Simulation summary

lonsdaleite (C) [P6₃/mmc, #194], (10-11) surface plane, 12.5 Å layer with hydrogen surface passivation / PBE / slab thickness between the outermost non-H nuclei: 12.48 Å / shortest distance between non-H atoms: 1.528 Å
2H-Si₀.₅Ge₀.₅, (10-10) surface plane, 6.8 Å layer with hydrogen surface passivation / PBEsol / slab thickness between the outermost non-H nuclei: 4.431 Å / shortest distance between non-H atoms: 2.382 Å
ordered Ge₀.₂₅Si₀.₇₅ [Cmcm, #63], (001) surface plane, 7.8 Å layer with hydrogen surface passivation / PBE / slab thickness between the outermost non-H nuclei: 5.989 Å / shortest distance between non-H atoms: 2.361 Å
open-framework Si (Si24), (001) surface plane, 19.0 Å layer with hydrogen surface passivation / PBEsol / slab thickness between the outermost non-H nuclei: 16.58 Å / shortest distance between non-H atoms: 2.333 Å
ordered Sn₀.₅Ge₀.₂₅Si₀.₂₅ [P3m1, #156], (11-20) surface plane, 8.6 Å layer with hydrogen surface passivation / PBE / slab thickness between the outermost non-H nuclei: 6.874 Å / shortest distance between non-H atoms: 2.449 Å
alpha-Ge, (111) surface plane, 10.0 Å layer with hydrogen surface passivation / PBE / slab thickness between the outermost non-H nuclei: 7.367 Å / shortest distance between non-H atoms: 2.482 Å
β-SiC, (110) surface plane, 4.6 Å layer with hydrogen surface passivation / r2SCAN / slab thickness between the outermost non-H nuclei: 3.047 Å / shortest distance between non-H atoms: 1.864 Å
ordered Sn₀.₂₅Si₀.₂₅Ge₀.₅ [R3m, #160], (11-20) surface plane, 8.3 Å layer with hydrogen surface passivation / PBE / slab thickness between the outermost non-H nuclei: 6.491 Å / shortest distance between non-H atoms: 2.419 Å